crystal, symmetry, case, experiment, method, remark, result
beta-Si3N4, -, "N on the Si site, M_tot = 0 μ_B at q = -3, M_tot = 1 μ_B at q = -4, metastable state at q = -3", -, HISS, one charge is never the lowest (negative U); the same atoms are lower as another defect; an unsure charge correction; this method missed its lab check, trap level Et − Ev (3-/4-) 4.72 eV; trap depth Ec − Et (3-/4-) 1.90 eV
4H-SiC, -, "B-on-C substitution, Wyckoff 2a site, 4-fold coordinated by Si, mean neighbour distance 1.89 Å", "SiC (4H, P63mc): defect level above the valence band = 285 meV (for B, acceptor), defect level above the valence band = 0.35 eV (for B, acceptor, shallow level)", r2SCAN with HSE06 band edges, the host's gap may be too narrow; this method missed its lab check, trap level Et − Ev (0/1-) 0.85 eV; trap depth Ec − Et (0/1-) 2.29 eV
monoclinic HfO2, -, "N-on-O substitution, O site in a shell of 3 Hf, mean radius 2.08 Å, charge states +3 and +2 with net moments of 0 μB and 1 μB respectively, the +3 state being metastable", -, r²SCAN, one charge is never the lowest (negative U); a lower electronic state was found; one charge would lose its carrier to a band; the host itself traps this carrier about as well; this method missed its lab check, trap level Et − Ev (3+/2+) -0.17 eV; trap depth Ec − Et (3+/2+) 4.76 eV
diamond cubic Si, Fd-3m, "Mn on Si's site, net spin 3 μB at charge 0 and 4 μB at charge -1", "Si (Fd-3m): defect level below the conduction band = 0.43 eV (for Mn, acceptor, 0/-, substitutional)", DD-r2SCAN, may be a broken-symmetry spin state, trap level Et − Ev (0/1-) 0.64 eV; trap depth Ec − Et (0/1-) 0.51 eV